DFT results

crystal; system; method; carbon–phosphorus bond distance in the defect center [Å]; net spin magnetic moment [Bohr magnetons]
beta-silicon nitride; C-P pair (C_N–P_Si), C1-symmetric defect with net charge 0; r2SCAN; 1.661; 0